Calculations on Al6SbP2As3 (P31m) with SCAN yield an average electron effective mass of 0.31 m_0. With PBE, we obtain for InGaSTe (#31) (remark: doubtful: it includes the strain energy of another functional's geometry) a heat of formation of -0.36 eV/atom. Calculations on Sn$_{3}$Si$_{5}$ (#121) with PBEsol yield a volumetric mass density of 5.263 g/cc, a nearest-neighbor distance averaged over all atoms of 2.588 Å, a lattice parameter along the a axis of 7.295 Å, a lattice parameter c of 5.888 Å, an average bond length from Sn to its 6 closest atoms of 2.817 Å and an average bond length from Si to its 6 closest atoms of 2.751 Å. Calculations on tin incorporated on the antimony sublattice (Sn$_\text{Sb}$) (next to 2 Al and 2 Ga) in GaAl$_{2}$Sb$_{3}$ (#44) (sublattice concentration 1/15) with PBEsol yield a lattice parameter along the a axis of 4.347 Å, a b of 13.01 Å, a lattice parameter c of 6.173 Å, an average distance from the dopant site to its 4 nearest neighbors of 2.630 Å and an atomic volume change ΔΩ/Ω$_{0}$ of 0.021 %. Calculations on a sheet of Mo2S3Se (C2/m) (1 layer) with r2SCAN (remark: doubtful) yield a VBM depth below vacuum of 5.76 eV. With r2SCAN, we obtain for SnSi$_{3}$ (#5) an average DOS within approximately ±0.4 eV of the Fermi level of 0.144 states/eV per atom. Calculations on Sc$_{3}$B$_{5}$As$_{4}$P$_{4}$ (#6) with PBEsol yield a heat of formation of -0.34 eV/atom. With PBEsol, we obtain for Sn substituting for Bi in InBi (P4/nmm) (25% Sn) a lattice parameter along the a axis of 4.877 Å, a lattice parameter c of 4.744 Å, an average distance from the dopant site to its 4 nearest neighbors of 3.207 Å and an atomic volume change ΔΩ/Ω$_{0}$ of -3.436 %. With RPBE, we obtain for the scheelite-type strontium molybdate (001) surface (12.2 Å thick) a VBM depth below vacuum of 7.04 eV. Calculations on MoSSe (#187) with PBE+D3(BJ) yield a lattice parameter along the a axis of 3.212 Å and a lattice parameter c of 24.85 Å. With WC, we obtain for a neutral hydrogen interstitial defect (H$_\text{i}$) in GeC$_{2}$Si$_{5}$ (#38) (32-site supercell) an average DOS within approximately ±0.4 eV of the Fermi level of 0.192 states/eV per atom. Calculations on ThAgPO (P4/nmm) with r2SCAN yield an average volume per atom of 17.4 A^3/atom.